| crystal | case | theory | remark | adsorption energy for molecular (undissociated) adsorption, negative if favourable [eV] |
|---|---|---|---|---|
| clean W(110) surface | MoOF4 adsorbed on a full inhibitor layer of aniline (bound by aniline → C6H6N* + ½ H2; 2.0 per nm²), 1.48 nm² cell | optB88-vdW//r²SCAN+rVV10 | not checked against measurements | -3.98 |
| clean Ru(0001) surface | HfCl4 adsorbed on a full inhibitor layer of trimethoxy(propyl)silane (bound by Si(nPr)(OMe)3 → SiC6H15O3* + ½ H2; 1.9 per nm²), 1.57 nm² cell | optB88-vdW//r²SCAN+rVV10 | not checked against measurements | -1.04 |
| amorphous Si₃N₄, surface groups: 4.3 NH₂/nm² + 4.3 NH/nm² | bis(cyclopentadienyl)ruthenium adsorbed on a full inhibitor layer of acetic acid (bound by AcOH + NH2* → C2H3O2* + NH3; 4.3 per nm²), less one molecule per cell,, 1.16 nm² cell | rev-vdW-DF2//r²SCAN+rVV10 | not checked against measurements; one patch of a glass that a learned potential made; the slab has a lower form | -0.68 |
| a-SiO₂ slab with 4.1 surface OH per nm² | (ethylcyclopentadienyl)(pyrrolyl)ruthenium adsorbed on a full inhibitor layer of acetic acid (bound by AcOH + OH* → C2H3O2* + H2O; 3.4 per nm²), less one molecule per cell,, 1.45 nm² cell | optB88-vdW//r²SCAN+rVV10 | not checked against measurements; one patch of a glass that a learned potential made; the slab has a lower form | -1.31 |
| pristine TiN(100) | MoCl5 adsorbed on a full inhibitor layer of butanethiol (bound by BuSH → C4H9S* + ½ H2; 5.6 per nm²), 1.78 nm² cell | r²SCAN+rVV10 | not checked against measurements; the adsorbed precursor is ionized, so this holds only at about one per cell; the reference layer relaxed to a lower form | -1.02 |
| a-HfO₂ slab with 6.7 surface OH per nm² | (cyclopentadienyl)tris(dimethylamido)hafnium adsorbed on a full inhibitor layer of butyl(dimethylamino)dimethylsilane (bound by SiMe2(nBu)(NMe2) + H* → SiC6H15* + C2H7N; 2.5 per nm²), less one molecule per cell,, 1.19 nm² cell | rev-vdW-DF2//r²SCAN+rVV10 | not checked against measurements; one patch of a glass that a learned potential made | -0.85 |
| a-Ta₂O₅ slab with 4.7 surface OH per nm² | MoCl5 adsorbed on a full inhibitor layer of butanethiol (bound by BuSH + OH* → C4H9S* + H2O; 3.1 per nm²), 1.27 nm² cell | HSE06-D3(BJ)//r²SCAN+rVV10 | not checked against measurements; one patch of a glass that a learned potential made; other bonds change too; the slab has a lower form | -1.50 |
| clean Mo(110) surface | bis(tert-butylimido)bis(dimethylamido)molybdenum adsorbed, 1.54 nm² cell | rev-vdW-DF2//r²SCAN+rVV10 | this method missed its lab check on desorption | -4.66 |
| a-Al₂O₃ slab with 7.2 surface OH per nm² | WF6 adsorbed on a full inhibitor layer of aniline (bound by aniline + OH* → C6H6N* + H2O; 4.5 per nm²), less one molecule per cell,, 1.11 nm² cell | HSE06-D3(BJ)//r²SCAN+rVV10 | not checked against measurements; one patch of a glass that a learned potential made; the slab has a lower form | -0.74 |
| clean Cu(111) surface | bis(ethylcyclopentadienyl)ruthenium adsorbed on a full inhibitor layer of 1-octanethiol (bound by OctSH → C8H17S* + ½ H2; 6.1 per nm²), 1.48 nm² cell | optB88-vdW//r²SCAN+rVV10 | not checked against measurements | -0.66 |